1. trigonal TiNbAlC [P-3m1], W_Ti defect, 1 of 8 replaced: DFT (r2SCAN) (remark: doubtful) substitution energy 0.9 eV
2. Hf5AgSn3 [P63/mcm], Ti substituting for Hf (7-fold site), 1 in 20: r2SCAN+SOC (remark: doubtful: it includes the strain energy of another functional's geometry) substitution energy 0.1 eV
3. D022 TaPd3, Ti_Ta defect, 1 of 9 replaced: DFT-PBEsol substitution energy -0.6 eV
4. tetragonal Zr4NbAu3 [P4/mmm], Cd_Au defect (8-fold site), 1 of 12 replaced: hybrid DFT (HSE06) substitution energy 0.9 eV
5. cubic SrTiO3 [Pm-3m], Te_Ti defect, 1 of 7 replaced: MACE-MPA-0+D3(BJ) (machine-learned potential) substitution energy 7.3 eV
6. D022 VAl3 [I4/mmm], Ta_Al defect (site 2 of 2), 1 of 27 replaced: DFT-PBEsol substitution energy 1.6 eV
7. tetragonal NbMoSn4 [I4/mcm], Pb_Sn defect, 1 of 16 replaced: hybrid DFT (HSE06) substitution energy 0.6 eV
8. Sr5O4 [I4/m], Ba substituting for Sr (5-fold site), 1 in 20: hybrid DFT (HSE06) (remark: doubtful: it includes the strain energy of another functional's geometry) substitution energy 0.5 eV
9. tetragonal Sr2MgPd4Si3 [P-4m2], Pb_Si defect (4-fold site), 1 of 12 replaced: DFT-PBEsol substitution energy 0.3 eV
10. monoclinic BaCa2Mg [C2/m], La_Ba defect, 1 of 8 replaced: hybrid DFT (HSE06) substitution energy -0.2 eV
11. stannite Cu2CdSnSe4, W_Cu defect, 1 of 8 replaced: DFT (LDA) (remark: doubtful: it includes the strain energy of another functional's geometry) substitution energy 3.2 eV
12. monoclinic As2Se3 [C2/m], Re_As defect (6-fold site), 1 of 12 replaced: rVV10 substitution energy 1.0 eV
13. cubic Cu3SbS4 [P-43m], Pt_Cu defect, 1 of 12 replaced: BEEF-vdW (remark: doubtful: it includes the strain energy of another functional's geometry) substitution energy 1.2 eV
14. Cr2WMoC4 [Pmm2], Ni substituting for Cr (site 2 of 2), 1 in 8: DFT-PBEsol substitution energy 2.5 eV
15. orthorhombic La2Pt3GaSi4 [C222], Sr_La defect, 1 of 6 replaced: DFT (r2SCAN) substitution energy 1.2 eV
16. monoclinic TlNbOF4 [C2], Zr_Nb defect, 1 of 4 replaced: SOGGA (remark: doubtful: it includes the strain energy of another functional's geometry) substitution energy 0.6 eV
17. cubic La2Hf3O9 [I23], In_Hf defect, 1 of 6 replaced: DFT (r2SCAN) (remark: doubtful) substitution energy 8.0 eV
18. ZrTiSe4 [P2/m], Ga substituting for Ti, 1 in 4: hybrid DFT (HSE06) (remark: doubtful: it includes the strain energy of another functional's geometry) substitution energy 3.5 eV
19. LaScIn [P4/nmm], Cd substituting for In, 1 in 8: PET-OMat-S (machine-learned potential) substitution energy 0.7 eV
20. tetragonal Ta5VSn2 [P-4m2], Hf_V defect, 1 of 4 replaced: DFT-PBEsol substitution energy -0.2 eV
21. CsZn4P3 [P4/mmm], Sr substituting for Cs, 1 in 4: optB88-vdW (remark: doubtful: it includes the strain energy of another functional's geometry) substitution energy 0.0 eV
22. SnPt3Se8 [C2/m], Ga substituting for Pt (site 1 of 2), 1 in 6: r2SCAN+D3(BJ) substitution energy 0.1 eV
23. FeSi-type TcSi, Zn_Si defect, 1 of 16 replaced: r2SCAN+SOC (remark: doubtful: it includes the strain energy of another functional's geometry) substitution energy 1.6 eV
24. Cu3SbSe4 [I-42m], Ir substituting for Sb, 1 in 4: DFT (LDA) (remark: doubtful: it includes the strain energy of another functional's geometry) substitution energy 1.6 eV